According to r2SCAN+rVV10, H-passivated Si(111) (one H per top Si atom) in which 2.6 H/nm² have been swapped for I (1.15 nm² surface cell) (remark: from a provisional projection) has an average back-bond ICOHP to Si before surface modification (bonds that stay intact, surface Si that receives 1 added I) of -5.55 eV and a ⟨ICOHP⟩ of intact Si–Si backbonds, after modification, surface Si with 1 added I of -5.54 eV.

According to r2SCAN+rVV10, structurally rearranged amorphous SiO2 carrying free OH groups after adsorbing 4.1 HF molecules per square nanometer (1.45 nm² surface cell) (remark: a rebuilt layer, which a real surface needn't reach; from a provisional projection; one patch of a glass that a learned potential made) has an ICOHP_avg,before of retained O–Si back bonds for surface O that ends up bonded to 1 added H of -8.69 eV and a final-state average ICOHP of the unbroken back bonds to Si of surface O atoms having 1 added H neighbors of -9.11 eV.

At the r2SCAN+rVV10 level, a rearranged model of NH2- and NH-bearing amorphous Si3N4 with HF adsorbed at an areal density of 3.4 nm⁻² (1.16 nm² surface cell) (remark: a rebuilt layer, which a real surface needn't reach; from a provisional projection; one patch of a glass that a learned potential made) shows an ICOHP_avg,before of retained N–Si back bonds for surface N that ends up bonded to 1 added H of -8.14 eV and a final-state average ICOHP of the unbroken back bonds to Si of surface N atoms having 1 added H neighbors of -8.37 eV.